Calculations on CdZn3Se4 (P-43m) with DFT (PBEsol) (remark: without LO-TO splitting) yield a highest-frequency Γ mode without LO–TO splitting of 211 cm-1.
With DFT (PBEsol), we obtain for KAcPH (P4/nmm) a hole effective mass m_h* harmonically averaged over directions of 0.886 m_e, a modulus of rigidity (Hill average) of 23.61 GPa, a Hill Young's modulus E_H of 60.69 GPa, an elastic stiffness constant C11 of 94.77 GPa and an elastic stiffness constant C12 of 14.59 GPa.
Calculations on SrCaCdGa (F-43m) with SevenNet-0 (machine-learned potential) yield a compression modulus of 30 GPa.
With r2SCAN meta-GGA, we obtain for Fr2BaSrF6 (Fm-3m) a unit cell dimension a of 9.853 Å, a ρ of 5.451 g/cm^3, a mean nearest-neighbour distance of 2.621 Å and a mean Fr–neighbor distance (12 nearest neighbors) of 3.484 Å.